Computed values

crystal	system	method	remark	result
substrate-free ZrO2 film 4 cation layers thick, cut parallel to the (001) plane of the monoclinic P21/c crystal	in-plane lattice relaxed, with areas as cut, bare	r²SCAN+rVV10	not checked against measurements; the film left that phase as it relaxed, and what it became depends on the search	excess energy per surface area (mean of both faces, relative to the crystal) 1.230 J/m²; energy relative to the bulk monoclinic (P21/c) phase 515.2 meV per cation; magnitude of the difference between its faces' vacuum levels 0.00 eV
free-standing (011) slab of polar orthorhombic (Pca21) Hf0.5Zr0.5O2 with 8 cation layers	polar axis c, Hf and Zr in alternate planes, 1×2 cell, with 3 × (F⁻ added on the positive face and O replaced by F on the negative face) per 75 Å² cell	LDA on r²SCAN+rVV10 geometries	not checked against measurements; includes the effect of the field from its faces' net charge	excess energy per surface area (mean of both faces, relative to the crystal and free HF and H2O at 0 K) 0.824 J/m²; energy relative to the bulk monoclinic (P21/c) phase and free HF and H2O at 0 K 284.4 meV per cation
free-standing (101) slab of polar orthorhombic (Pca21) HfO2 with 8 cation layers	polar axis c, at +1.5% biaxial strain, bare	HSE06 on r²SCAN+rVV10 geometries	not checked against measurements; includes the effect of the field from its faces' net charge; it may have no barrier to the lower form; only metastable	excess energy per surface area (mean of both faces, relative to the equally strained crystal) 1.835 J/m²; energy relative to the bulk monoclinic (P21/c) phase without strain 624.8 meV per cation